Simulation summary

Crystal  Symmetry  System  Functional  Remark  Result
MgTiIrIn  F-43m  -  N12  -  bulk modulus 140 GPa
MgMoRh2  P4/mmm  -  BLYP  -  calculated bandgap energy 0.0 eV
HfPt8  I4/mmm  -  HISS  -  volume 15 Å³ per atom
chalcopyrite AgGaTe2  -  strained +2.4% in shear between [100] and [001]  HSE06  -  mean nearest-neighbour (NN) spacing 2.678 Å; shortest Ag–neighbor distance in the first coordination shell 2.798 Å; maximum distance from Ag to its first-shell neighbors 2.802 Å
BaSrTiTe4  P21/m  -  optB88-vdW  doubtful  mh* (harmonic average over directions) 0.392 mₑ
Mg2CdZn3Te6  P3m1  (0001) plane strained biaxially by +1.6%  ωB97X  -  calculated bandgap energy 6.0 eV
SrMgZn2Ge2  P-3m1  (0001) plane strained biaxially by -0.8%  r2SCAN  -  DOS within ~0.2 eV of EF 0.114 states/eV per atom; strain-induced change in total energy 1.452 meV atom⁻¹; mean in-plane stress σ∥ (positive = tensile) -1.417 GPa
Ba3Mg3Sb2AsH3  R3  -  PBEsol  -  mh* (harmonic average over directions) 0.435 mₑ; GH 26.25 GPa; VRH-averaged elastic modulus E 63.71 GPa; maximum zone-centre vibrational frequency of the computational cell 941.8 cm⁻¹; mixing energy relative to BaMgAsH and BaMgSbH in the P3m1 structure 2.594 meV atom⁻¹; ν_VRH 0.214